Q: What does optB88-vdW//rev-vdW-DF2 give for the reaction Mo(NH3)P(PF3)2* → Mo(NH3)P(PF3)* + PF3* on Mo/N-terminated β-Mo2N(001) (remark: this method puts whole depositions too far uphill)?
A: The reaction energy for separately adsorbed reactants and products is 0.21 eV.

Task: estimate the RPBE//rev-vdW-DF2 result for Al(CH3)F2* → AlF2* + CH3* on D0₂₃ ZrAl3(110) (Al-terminated) (remark: this method puts whole depositions too far uphill).
Answer: reaction energy for separately adsorbed reactants and products 0.41 eV

Task: estimate the RPBE//r2SCAN+rVV10 result for the reaction SiH3* → SiH2* + H* (further dissociation; following SiH3(NiPr2) → SiH3* + NiPr2*; the grafted Si is bonded to no atom of the surface) on adsorbate-free TiN(100) (1.16 nm² simulation cell) (remark: not checked against measurements).
Answer: energy change of the reaction 0.72 eV

Task: estimate the r2SCAN+rVV10//rev-vdW-DF2 result for the reaction Rh(CH2CHCH)* → Rh* + CH2CHCH* on Al/Rh-terminated RhAl(110) precovered with 11.9 Al per nm² (periodic surface cell of 1.01 square nanometres) (remark: this method puts whole depositions too far uphill).
Answer: reaction energy for separately adsorbed reactants and products -0.63 eV